{"compound": "K3NbS4", "space_group": "#217", "method": "r2SCAN meta-GGA", "remark": "without LO-TO splitting", "top optical phonon [cm-1]": 414}
{"compound": "L12 CrNi3", "system": "uniaxial strain ε = -2% along [001]", "method": "r2SCAN meta-GGA", "remark": "without LO-TO splitting", "top optical phonon [cm-1]": 295}
{"compound": "CaMo2O5", "space_group": "#11", "system": "under biaxial strain of -1.5% in the (100) plane", "method": "r2SCAN meta-GGA", "remark": "without LO-TO splitting", "top optical phonon [cm-1]": 859}
{"compound": "K2CuIrH6", "space_group": "#164", "system": "under biaxial strain of +1% in the (0001) plane", "method": "DFT (PBEsol)", "remark": "without LO-TO splitting", "top optical phonon [cm-1]": 1952}
{"compound": "NbSi5Mo2Ru4", "space_group": "#139", "method": "DFT (PBEsol)", "remark": "without LO-TO splitting", "top optical phonon [cm-1]": 373}
{"compound": "In3Al2P2As3", "space_group": "Imm2", "system": "+3% shear strain between [100] and [001]", "method": "DFT (PBEsol)", "remark": "without LO-TO splitting", "top optical phonon [cm-1]": 394}
{"compound": "CsZnP", "space_group": "#194", "method": "PET-OMat-S (machine-learned potential)", "remark": "without LO-TO splitting", "top optical phonon [cm-1]": 290}
{"compound": "HfZr4Cu", "space_group": "#123", "system": "at the lattice parameters of HfZr4Ag", "method": "DFT (PBEsol)", "remark": "without LO-TO splitting", "top optical phonon [cm-1]": 167}